Calculated properties

compound  symmetry  system  functional  calculated E$_g$ [eV]  observed
MnPS$_3$  C2/m, no. 12  +1.5% [010] uniaxial strain  PBE0  3.68  unstrained MnPS3 (monoclinic, C2/m): band gap 3.0 eV
Ba2SnTiO6  Fm-3m  -  r²SCAN  3.25  -
TaMoS$_2$Se$_2$  P3m1, no. 156  1.5 GPa  LDA  0.00  -
cubic PbTiO$_3$  -  5 GPa  HSE  2.66  -
AgCrTe2  P-3m1  -  HSE03  0.00  -
Ga$_5$InN$_6$  P2/m, no. 10  -  GGA-PBEsol  0.44  -
SnCSi$_2$O$_8$  C2, no. 5  2 GPa  PBE0@PBE  5.54  -
Ta4NbC5  R-3m  -2% uniaxial strain along [0001]  TPSS  0.00  -